Simulation summary

| crystal | space group | functional | hole effective mass (harmonic mean over directions) [m_0] | Hill shear modulus [GPa] | Young's modulus E in the Hill approximation [GPa] | ν<sub>H</sub> | polycrystalline longitudinal elastic wave velocity v<sub>l</sub> [km/s] |
|---|---|---|---|---|---|---|---|
| monoclinic KSbS | P2<sub>1</sub>/m, no. 11 | PBEsol | 0.477 | 4.63 | 12.66 | 0.366 | 2.659 |